First-principles data

With DFT (PBEsol), we obtain for ordered ScTe$_{0.5}$Se$_{0.5}$ (R$\bar{3}$m, no. 166) an intraband plasma energy for polarisation parallel to the c axis of 1.914 eV, a directionally averaged resistivity–mean free path product of 20.74 10⁻¹⁶ Ω m², an in-plane ρλ product of 16.16 10⁻¹⁶ Ω m², a (ρλ)_c of 47.75 10⁻¹⁶ Ω m², a relative total energy (P63/mmc phase taken as zero) of 65.98 meV atom⁻¹ and a polycrystalline Poisson's ratio ν (Hill average) of 0.296.
Calculations on NbV$_{4}$ (R$\bar{3}$m, no. 166) with DFT (PBEsol) (remark: doubtful) yield an intraband plasma energy for polarisation parallel to the c axis of 6.502 eV.
Calculations on Pd$_{2}$Ti$_{3}$Zn (P4mm, no. 99) with DFT (PBEsol) yield an intraband plasma energy for polarisation parallel to the c axis of 2.520 eV, a directionally averaged resistivity–mean free path product of 14.86 10⁻¹⁶ Ω m², an in-plane ρλ product of 12.65 10⁻¹⁶ Ω m², a (ρλ)_c of 22.83 10⁻¹⁶ Ω m², a polycrystalline Poisson's ratio ν (Hill average) of 0.358 and a polycrystalline longitudinal sound velocity of 5.244 km s⁻¹.
Calculations on PdTi$_{2}$ (P4/nmm, no. 129) with DFT (PBEsol) (remark: doubtful) yield an intraband plasma energy for polarisation parallel to the c axis of 2.316 eV.
With DFT (PBEsol), we obtain for BaGaPdSr (R3m, no. 160) (remark: doubtful) an intraband plasma energy for polarisation parallel to the c axis of 2.758 eV and a (ρλ)_c of 27.38 10⁻¹⁶ Ω m².
Calculations on V2AlC (R-3m) with r2SCAN meta-GGA (remark: doubtful) yield an intraband plasma energy for polarisation parallel to the c axis of 3.870 eV.
Calculations on Au$_{3}$NbW$_{2}$ (P4/mmm, no. 123) with DFT (PBEsol) (remark: doubtful) yield an intraband plasma energy for polarisation parallel to the c axis of 5.087 eV and a (ρλ)_c of 14.77 10⁻¹⁶ Ω m².
With r2SCAN meta-GGA, we obtain for CuNbRu$_{2}$Ta$_{2}$ (P4mm, no. 99) (remark: doubtful) an intraband plasma energy for polarisation parallel to the c axis of 2.349 eV.
With r2SCAN meta-GGA, we obtain for PtSrZn$_{2}$ (R3m, no. 160) (remark: doubtful) an intraband plasma energy for polarisation parallel to the c axis of 3.235 eV and a (ρλ)_c of 26.35 10⁻¹⁶ Ω m².
With DFT (PBEsol), we obtain for titanium phosphide (R3m, no. 160) (remark: doubtful) an intraband plasma energy for polarisation parallel to the c axis of 1.578 eV and a (ρλ)_c of 56.67 10⁻¹⁶ Ω m².
Calculations on AuV (P4/nmm, no. 129) with DFT (PBEsol) yield an intraband plasma energy for polarisation parallel to the c axis of 3.281 eV, a directionally averaged resistivity–mean free path product of 9.274 10⁻¹⁶ Ω m², an in-plane ρλ product of 7.745 10⁻¹⁶ Ω m², a (ρλ)_c of 15.32 10⁻¹⁶ Ω m² and a polycrystalline Poisson's ratio ν (Hill average) of 0.399.
Calculations on BaCu$_{2}$In (R$\bar{3}$m, no. 166) (same cell size and shape as BaPt$_{2}$In) with DFT (PBEsol) (remark: doubtful) yield an intraband plasma energy for polarisation parallel to the c axis of 3.063 eV and a (ρλ)_c of 22.75 10⁻¹⁶ Ω m².
With DFT (PBEsol), we obtain for AlAu$_{2}$Sr (R$\bar{3}$m, no. 166) (same cell size and shape as SrPt$_{2}$Al) (remark: doubtful) an intraband plasma energy for polarisation parallel to the c axis of 3.269 eV and a (ρλ)_c of 30.71 10⁻¹⁶ Ω m².
Calculations on Sr2IrGe (R3m) with DFT (PBEsol) (remark: doubtful) yield an intraband plasma energy for polarisation parallel to the c axis of 2.237 eV and a (ρλ)_c of 40.08 10⁻¹⁶ Ω m².
With DFT (PBEsol), we obtain for CuMo$_{2}$NbRu$_{2}$ (P4mm, no. 99) (remark: doubtful) an intraband plasma energy for polarisation parallel to the c axis of 4.870 eV and a (ρλ)_c of 13.82 10⁻¹⁶ Ω m².
Calculations on GeOTi$_{2}$ (R$\bar{3}$m, no. 166) with r2SCAN meta-GGA (remark: doubtful) yield an intraband plasma energy for polarisation parallel to the c axis of 2.868 eV.